Computed values

| Crystal | Case | Functional | Remark | Result |
|---|---|---|---|---|
| SiHCl3* → SiCl3* + H* on Br-precovered, Si-terminated tetragonal WSi2(112) (6.4 Br/nm²) | 1.24 nm² cell | rev-vdW-DF2 | this method missed its lab check on clean surfaces' barriers; the surface itself rearranges; the layer has a lower arrangement that the search missed; the barrier may be too high, as the path starts above the reactants' lowest state; the layer rearranges into a higher form than its reference, and a lower one may exist | reaction barrier measured from the adsorbed reactant 1.59 eV |
| bond scission of adsorbed COH that gives CO* and H* on iridium (100) | - | optB88-vdW//rev-vdW-DF2 | the same calculation in rev-vdW-DF2 missed its lab check | reaction barrier measured from the adsorbed reactant 0.81 eV |
| reaction Al(iPr-amd)Cl* → Al(iPr-amd)* + Cl* on Al-terminated Ni2Al3(10-11) | iPr-amd: N,N'-diisopropylacetamidinate | RPBE//rev-vdW-DF2 | - | reaction barrier measured from the adsorbed reactant 0.60 eV |
| dissociation of adsorbed AlH2(acac) into adsorbed AlH2 and adsorbed acac on Al/Ru-terminated RuAl(110) | acac: acetylacetonate | rev-vdW-DF2 | this method missed its lab check; only an estimate, as no saddle converged | reaction barrier measured from the adsorbed reactant 2.40 eV; transition-state energy referenced to the vapor-phase reactant -1.37 eV |
| C–H bond cleavage in adsorbed 1,3-cyclohexadiene to give cyclo[CH2CHCHCHCHCH]* and H* on Cu(111) | chd: 1,3-cyclohexadiene | RPBE//rev-vdW-DF2 | the reactant is unbound in this method, so this means little | reaction barrier measured from the adsorbed reactant 1.06 eV |
| SiHCH2CHCH2* → SiCH2CHCH2* + H* on the Ni/Si-terminated NiSi(010) surface (lattice parameters b < a < c) | - | r2SCAN+rVV10//rev-vdW-DF2 | the same calculation in rev-vdW-DF2 missed its lab check | reaction barrier measured from the adsorbed reactant 0.60 eV |
| the reaction Cu(Me-amd)* → Cu* + Me-amd* on Al-terminated θ-CuAl2(001) precovered with 2.2 Me-amd per nm² | 1.83 nm² cell, Me-amd: N,N'-dimethylacetamidinate | optB88-vdW//rev-vdW-DF2 | the same calculation in rev-vdW-DF2 missed its lab check on clean surfaces' barriers; the surface itself rearranges; it may split as it lands; the layer has a lower arrangement that the search missed; the saddle has no imaginary mode on a rigid slab | reaction barrier measured from the adsorbed reactant 0.00 eV |
| splitting of chemisorbed AlCl2I into adsorbed AlClI and a chlorine adatom on Al-terminated NiAl(100) | - | r2SCAN+rVV10//rev-vdW-DF2 | the same calculation in rev-vdW-DF2 missed its lab check | reaction barrier measured from the adsorbed reactant 0.36 eV; transition-state energy referenced to the vapor-phase reactant -2.71 eV |
| the reaction Ti(CH3)Cl3* → Ti(CH3)Cl2* + Cl* on Al-terminated γ-TiAl(110) precovered with 8.8 H per nm² | 1.37 nm² cell | optB88-vdW//rev-vdW-DF2 | the same calculation in rev-vdW-DF2 missed its lab check on clean surfaces' barriers | reaction barrier measured from the adsorbed reactant 0.46 eV; transition-state energy referenced to the vapor-phase reactant -2.09 eV; ΔE_a,app (covered − clean), with gas-phase reference states -0.25 eV |
| the reaction SiFI* → SiI* + F* on Si/Ti-terminated Ti5Si3(0001) | - | rev-vdW-DF2 | this method missed its lab check; the program warned about an electronic state; the barrier may be too low, as DFT didn't follow the whole path | reaction barrier measured from the adsorbed reactant 0.29 eV |
| the reaction Al(CH3CH(CH2)CH3)3I* → Al(CH3CH(CH2)CH3)2I* + CH3CH(CH2)CH3* on Al-terminated D023-ZrAl3(110) | - | optB88-vdW//rev-vdW-DF2 | the same calculation in rev-vdW-DF2 missed its lab check; an adsorbate has partly split; an earlier saddle may be higher; the saddle is mainly another motion than the bond's breaking | reaction barrier measured from the adsorbed reactant 0.75 eV |
| reaction Ru(acac)2(CO)2* → Ru(acac)2(CO)* + CO* on Ru(0001) precovered with 23.9 B per nm² | 1.59 nm² cell, acac: acetylacetonate | optB88-vdW//rev-vdW-DF2 | the same calculation in rev-vdW-DF2 missed its lab check on clean surfaces' barriers; the surface itself rearranges; the barrier may be too high, as the path starts above the reactants' lowest state; the saddle has no imaginary mode on a rigid slab; the search may have missed a lower arrangement of the layer | reaction barrier measured from the adsorbed reactant 1.12 eV |
| SiClF* → SiCl* + F* on Si-terminated HfSi(210) (b < c < a) | - | rev-vdW-DF2 | this method missed its lab check | reaction barrier measured from the adsorbed reactant 0.39 eV |
| surface reaction CH3CH2CH3* → CH3CHCH3* + H* over η2-CuAl(001) (Al/Cu termination, b < c < a setting) | - | rev-vdW-DF2 | this method missed its lab check | reaction barrier measured from the adsorbed reactant 1.29 eV; transition-state energy referenced to the vapor-phase reactant 0.99 eV |
| HCO* dissociation to CH* + O* over Si-precovered, Si-terminated Mo3Si(110) (17.7 adatoms/nm²) | 1.35 nm² cell | rev-vdW-DF2 | this method missed its lab check on clean surfaces' barriers; the surface itself rearranges; the search may have missed a lower arrangement of the layer | reaction barrier measured from the adsorbed reactant 0.37 eV; ΔE_a,app (covered − clean), with gas-phase reference states -0.26 eV |
| acac ligand loss from Al(acac)* to give Al* + acac* on Rh(100) | acac: acetylacetonate | optB88-vdW//rev-vdW-DF2 | the same calculation in rev-vdW-DF2 missed its lab check; DFT didn't follow the whole path | reaction barrier measured from the adsorbed reactant 0.99 eV |
| the reaction SiH3SiH* → SiH3* + SiH* on Sc/Si-terminated ScSi(010) (axes c < a < b) | - | optB88-vdW//rev-vdW-DF2 | the same calculation in rev-vdW-DF2 missed its lab check; the saddle has no imaginary mode on a rigid slab | reaction barrier measured from the adsorbed reactant 0.37 eV |
| reaction AlI* → Al* + I* on Al-terminated Al3Ta(110) precovered with 17.2 Al per nm² | 1.4 nm² cell | r2SCAN+rVV10//rev-vdW-DF2 | the same calculation in rev-vdW-DF2 missed its lab check on clean surfaces' barriers; the surface itself rearranges | reaction barrier measured from the adsorbed reactant 0.78 eV; reverse activation barrier from the separately adsorbed products 0.57 eV; transition-state energy referenced to the vapor-phase reactant -1.45 eV |
| reaction Co(iPr-dad)2* → Co(iPr-dad)* + iPr-dad* on Si-terminated CoSi2(111) precovered with 6.1 H per nm² | 1.49 nm² cell, iPr-dad: 1,4-diisopropyl-1,4-diazabutadiene | RPBE//rev-vdW-DF2 | a structure isn't fully relaxed; the reactant is unbound in this method, so this means little | reaction barrier measured from the adsorbed reactant 1.94 eV |
| the reaction AlH(CH3)2* → AlH(CH3)* + CH3* on Al-terminated Al3Ti(110) precovered with 17.1 Al per nm² | 1.4 nm² cell | r2SCAN+rVV10//rev-vdW-DF2 | the same calculation in rev-vdW-DF2 missed its lab check on clean surfaces' barriers; the barrier may be too high, as the path starts above the reactants' lowest state | reaction barrier measured from the adsorbed reactant 0.33 eV; reverse activation barrier from the separately adsorbed products 0.19 eV; transition-state energy referenced to the vapor-phase reactant -0.98 eV |
| the reaction CH3CH2I* → C2H5* + I* on Mo(110) precovered with 8.9 Cl per nm² | 1.12 nm² cell | optB88-vdW//rev-vdW-DF2 | the same calculation in rev-vdW-DF2 missed its lab check on clean surfaces' barriers; the barrier may be too high, as the path starts above the reactants' lowest state; the saddle is mainly another motion than the bond's breaking | reaction barrier measured from the adsorbed reactant 1.63 eV; transition-state energy referenced to the vapor-phase reactant 1.20 eV |
| dissociation step Mo(NH2)(PF3)(ad) → Mo(PF3)(ad) + NH2(ad) on β-Mo2N(001) with mixed Mo/N termination | - | optB88-vdW//rev-vdW-DF2 | the same calculation in rev-vdW-DF2 missed its lab check; only an estimate, as no saddle converged; the top lies below the separated reactants or products | reaction barrier measured from the adsorbed reactant 0.22 eV |
| surface reaction Zr(CH3O)(CH3)(a) → Zr(CH3O)(a) + CH3(a) on ZrSi2(021) terminated by Si (cell with c < a < b) | - | RPBE//rev-vdW-DF2 | - | reaction barrier measured from the adsorbed reactant 0.16 eV |
| reaction Hf(CH3O)(MeCp)2(NH)* → Hf(CH3O)(MeCp)2* + NH* on Hf/N-terminated HfN(100) | - | r2SCAN+rVV10//rev-vdW-DF2 | the same calculation in rev-vdW-DF2 missed its lab check | reaction barrier measured from the adsorbed reactant 1.27 eV |
| SiH4(ads) → SiH3(ads) + H(ads) on iPr-amd-precovered (1.3 nm⁻²) Co/Si-terminated CoSi(100) | 1.56 nm² cell, iPr-amd: N,N'-diisopropylacetamidinate | optB88-vdW//rev-vdW-DF2 | the same calculation in rev-vdW-DF2 missed its lab check on clean surfaces' barriers; it may split as it lands; the saddle has no imaginary mode on a rigid slab; the saddle is mainly another motion than the bond's breaking | reaction barrier measured from the adsorbed reactant 0.08 eV |
| dissociation of adsorbed CH3OH into adsorbed CH2OH and H on Mo/Si-terminated tetragonal MoSi2(110) | - | r2SCAN+rVV10//rev-vdW-DF2 | the same calculation in rev-vdW-DF2 missed its lab check; the barrier may be too low, as DFT didn't follow the whole path | reaction barrier measured from the adsorbed reactant 1.40 eV; transition-state energy referenced to the vapor-phase reactant 0.44 eV |
| cleavage of the ring–SiH bond in cyclo[CH(SiH)CHCHCHCH]*, giving (Cp)* and SiH*, on the (131) face of the C54 phase of TiSi2 terminated by Si/Ti (axes a < b < c) | - | optB88-vdW//rev-vdW-DF2 | the same calculation in rev-vdW-DF2 missed its lab check | reaction barrier measured from the adsorbed reactant 0.14 eV |
| reaction Ni(CH2CHCH2)(Cp)* → Ni(Cp)* + CH2CHCH2* on Si-terminated NiSi2(111) precovered with 15.6 Si per nm² | 1.15 nm² cell | r2SCAN+rVV10//rev-vdW-DF2 | the same calculation in rev-vdW-DF2 missed its lab check on clean surfaces' barriers; the surface itself rearranges; the layer rearranges into a lower form than its reference; the barrier may be far too high, as the path may not begin at the reactant's lowest pose; the path may rise further; only an estimate, as no saddle converged | reaction barrier measured from the adsorbed reactant 1.02 eV |
| reaction Al(CH3)2Cl* → Al(CH3)Cl* + CH3* on the Al/Co termination of CoAl(110) precovered by CO at 6.6 per nm² | 0.91 nm² cell | r2SCAN+rVV10//rev-vdW-DF2 | the same calculation in rev-vdW-DF2 missed its lab check on clean surfaces' barriers; the saddle has no imaginary mode on a rigid slab; the layer rearranges into a higher form than its reference, and a lower one may exist; the slab's lower magnetic state isn't used | reaction barrier measured from the adsorbed reactant 0.01 eV; transition-state energy referenced to the vapor-phase reactant -1.11 eV |
| the reaction CH3CH2I* → CH2CH2I* + H* on Pt(111) | - | optB88-vdW//rev-vdW-DF2 | the same calculation in rev-vdW-DF2 missed its lab check; further bonds break past the saddle | reaction barrier measured from the adsorbed reactant 0.29 eV; transition-state energy referenced to the vapor-phase reactant -0.90 eV |